First-principles data

Crystal & Case & Functional & Remark & Initial-state O 1s core-level binding energy shift relative to the O average in the defect-free film [eV] & Initial-state contribution to the O 1s binding energy shift, referenced to the same atom with no defect present [eV] \\
\hline
a-Ga-Zn-O (cation ratio Ga:Zn = 1:1) & O atom (of a hydroxyl; neighbours Ga at 1.88 Å (which has 4 O), Zn at 2.00 Å (5 O); H at 0.966 Å; 0.97 Å from the defect) at interstitial H (charge +1; as a hydroxyl; nearest metals Ga at 2.4 Å, Zn at 2.4 Å, Ga at 3.0 Å, Zn at 3.1 Å and Zn at 3.5 Å) & r2SCAN meta-GGA & not checked against measurements; a learned potential made the glass; without the cell's charged background, about 0.2 eV higher per unit of positive charge; with the core hole its sign may differ & 1.12 & 0.99 \\
a-In-Ga-O (cation ratio In:Ga = 1:5) & O atom (bonded to 1 In and 2 Ga; 2.87 Å from the defect) at an O vacancy (charge 0; the missing O was bonded to 3 Ga; nearest metals Ga at 1.4 Å, Ga at 1.7 Å, Ga at 2.8 Å, Ga at 3.1 Å and Ga at 3.3 Å) & r2SCAN meta-GGA & not checked against measurements; a learned potential made the glass; includes a lasting rearrangement of the glass; with the core hole its sign may differ & 0.11 & 0.08 \\
a-In-Zn-O (cation ratio In:Zn = 5:1) & O atom (of a hydroxyl; neighbours In at 2.26 Å (which has 6 O), In at 2.30 Å (5 O), In at 2.33 Å (6 O); H at 1.007 Å; 1.01 Å from the defect) at interstitial H (charge +1; as a hydroxyl; nearest metals In at 2.6 Å, In at 2.7 Å, In at 2.8 Å, In at 2.9 Å and In at 3.0 Å) & r2SCAN meta-GGA & not checked against measurements; a learned potential made the glass; without the cell's charged background, about 0.2 eV higher per unit of positive charge; with the core hole its sign may differ & 0.74 & 1.16 \\
amorphous multicomponent oxide with In, Ga and Zn cations in a mole ratio of 2:1:3 & O atom (bonded to 1 In, 1 Ga and 1 Zn; 3.72 Å from the defect) at an O vacancy holding one H (charge -1; as H on metal; the missing O was bonded to 2 In and 1 Ga; nearest metals Ga at 2.0 Å, In at 2.4 Å, In at 2.4 Å, Zn at 3.1 Å and Ga at 3.1 Å) & r2SCAN meta-GGA & not checked against measurements; a learned potential made the glass; it may ionize in a larger cell; metals trap two of the electrons, and in HSE06 such forms are almost never as stable as charge +1; includes a lasting rearrangement of the glass; without the cell's charged background, about 0.2 eV higher per unit of positive charge; with the core hole its sign may differ & -0.19 & -0.11 \\
a-Ga-Zn-O (cation ratio Ga:Zn = 1:2) & O atom (bonded to 1 Ga and 3 Zn; 3.51 Å from the defect) at an O vacancy (charge +2; the missing O was bonded to 1 Ga and 3 Zn; nearest metals Zn at 2.3 Å, Zn at 2.8 Å, Zn at 3.3 Å, Zn at 3.3 Å and Zn at 3.6 Å) & r2SCAN meta-GGA & not checked against measurements; a learned potential made the glass; includes a lasting rearrangement of the glass; without the cell's charged background, about 0.2 eV higher per unit of positive charge; with the core hole its sign may differ & 0.12 & 0.07 \\
a-Ga-Zn-O (cation ratio Ga:Zn = 1:5) & O atom (bonded to 5 Zn; 3.83 Å from the defect) at an O vacancy holding one H (charge -1; as H on metal; the missing O was bonded to 4 Zn; nearest metals Zn at 1.6 Å, Zn at 1.8 Å, Zn at 1.8 Å, Zn at 2.5 Å and Zn at 3.4 Å) & r2SCAN meta-GGA & not checked against measurements; a learned potential made the glass; metals trap two of the electrons, and in HSE06 such forms are almost never as stable as charge +1; without the cell's charged background, about 0.2 eV higher per unit of positive charge; with the core hole its sign may differ & -0.45 & -0.04 \\
amorphous multicomponent oxide with In, Ga and Zn cations in a mole ratio of 1:1:2 & O atom (neighbours Zn at 2.00 Å (which has 4 O), Zn at 2.02 Å (4 O), Zn at 2.03 Å (4 O), In at 2.17 Å (6 O); 3.62 Å from the defect) at an O vacancy with one H 3.4 Å away (charge -1; as H on metal; the missing O was bonded to 1 Ga and 3 Zn; the metals nearest to the vacant site are Zn at 1.5 Å, Ga at 1.6 Å, Zn at 2.8 Å, Zn at 3.3 Å and Zn at 3.4 Å) & r2SCAN meta-GGA & not checked against measurements; a learned potential made the glass; metals trap two of the electrons, and in HSE06 such forms are almost never as stable as charge +1; without the cell's charged background, about 0.2 eV higher per unit of positive charge; with the core hole its sign may differ & -0.24 & -0.66 \\
amorphous multicomponent oxide with In, Ga and Zn cations in a mole ratio of 1:4:1 & O atom (bonded to 3 Ga; 3.63 Å from the defect) at an O vacancy (charge 0; the missing O was bonded to 1 In, 1 Ga and 2 Zn; nearest metals Zn at 1.7 Å, In at 1.7 Å, Zn at 1.8 Å, Ga at 2.4 Å and Ga at 3.6 Å) & r2SCAN meta-GGA & not checked against measurements; a learned potential made the glass; with the core hole its sign may differ & 0.33 & -0.01 \\
amorphous In-Zn oxide (In:Zn = 2:1) & O atom (bonded to 3 In; 3.77 Å from the defect) at an O vacancy (charge 0; the missing O was bonded to 3 In and 1 Zn; nearest metals Zn at 1.8 Å, In at 1.8 Å, In at 2.5 Å, In at 2.7 Å and Zn at 3.8 Å) & r2SCAN meta-GGA & not checked against measurements; a learned potential made the glass; with the core hole its sign may differ & -0.35 & -0.10 \\
amorphous form of Ga$_2$O$_3$ & O atom (bonded to 3 Ga; 3.50 Å from the defect) at interstitial H (charge -1; as a hydroxyl; nearest metals Ga at 2.4 Å, Ga at 2.5 Å, Ga at 2.7 Å, Ga at 2.9 Å and Ga at 3.2 Å) & r2SCAN meta-GGA & not checked against measurements; a learned potential made the glass; metals trap two of the electrons; includes a lasting rearrangement of the glass; without the cell's charged background, about 0.2 eV higher per unit of positive charge; with the core hole its sign may differ & 0.28 & -0.09 \\
amorphous multicomponent oxide with In, Ga and Zn cations in a mole ratio of 2:3:1 & O atom (bonded to 1 Ga and 3 Zn; 3.30 Å from the defect) at an O vacancy (charge +2; the missing O was bonded to 2 Ga and 1 Zn; nearest metals Ga at 1.7 Å, Ga at 2.3 Å, Zn at 2.5 Å, Ga at 3.4 Å and Zn at 3.7 Å) & r2SCAN meta-GGA & not checked against measurements; a learned potential made the glass; includes a lasting rearrangement of the glass; without the cell's charged background, about 0.2 eV higher per unit of positive charge; with the core hole its sign may differ & 0.58 & -0.02 \\
a-In-Zn-O (cation ratio In:Zn = 1:2) & O atom (bonded to 1 In and 3 Zn; 3.30 Å from the defect) at an O vacancy with one H 2.9 Å away (charge -1; as H on metal; the missing O was bonded to 1 In and 3 Zn; the metals nearest to the vacant site are Zn at 1.5 Å, Zn at 1.6 Å, Zn at 1.9 Å, In at 2.7 Å and In at 2.9 Å) & r2SCAN meta-GGA & not checked against measurements; a learned potential made the glass; metals trap two of the electrons, and in HSE06 such forms are almost never as stable as charge +1; without the cell's charged background, about 0.2 eV higher per unit of positive charge; with the core hole its sign may differ & 0.33 & -0.09 \\
amorphous In-Ga-Zn oxide (In:Ga:Zn = 3:1:1) & O atom (bonded to 3 In and 1 Zn; 2.81 Å from the defect) at an O vacancy (charge 0; the missing O was bonded to 2 In, 1 Ga and 1 Zn; nearest metals Ga at 1.4 Å, In at 2.0 Å, In at 2.2 Å, Zn at 2.6 Å and Ga at 3.2 Å) & r2SCAN meta-GGA & not checked against measurements; a learned potential made the glass; it may ionize in a larger cell; with the core hole its sign may differ & 0.46 & 0.06 \\
amorphous Ga-Zn oxide (Ga:Zn = 2:1) & O atom (bonded to 3 Ga; 3.55 Å from the defect) at interstitial H (charge +1; as a hydroxyl; nearest metals Ga at 2.3 Å, Zn at 2.4 Å, Ga at 2.5 Å, Ga at 2.5 Å and Zn at 2.6 Å) & r2SCAN meta-GGA & not checked against measurements; a learned potential made the glass; without the cell's charged background, about 0.2 eV higher per unit of positive charge; with the core hole its sign may differ & 0.89 & 0.19 \\
amorphous multicomponent oxide with In, Ga and Zn cations in a mole ratio of 10:1:1 & O atom (bonded to 3 In and 1 Zn; 3.94 Å from the defect) at interstitial H (charge -1; as H on metal; nearest metals In at 1.8 Å, In at 2.6 Å, In at 2.9 Å, In at 3.0 Å and In at 3.1 Å) & r2SCAN meta-GGA & not checked against measurements; a learned potential made the glass; the structure isn't a minimum in HSE06; usually not the lowest form at this charge; without the cell's charged background, about 0.2 eV higher per unit of positive charge; with the core hole its sign may differ & 0.07 & -0.22 \\
amorphous In-Zn oxide (In:Zn = 1:3) & O atom (bonded to 1 In and 3 Zn; 3.77 Å from the defect) at an O vacancy (charge +2; the missing O was bonded to 4 Zn; nearest metals Zn at 1.8 Å, Zn at 1.9 Å, Zn at 2.0 Å, Zn at 2.1 Å and Zn at 3.0 Å) & r2SCAN meta-GGA & not checked against measurements; a learned potential made the glass; without the cell's charged background, about 0.2 eV higher per unit of positive charge; with the core hole its sign may differ & 0.25 & 0.52 \\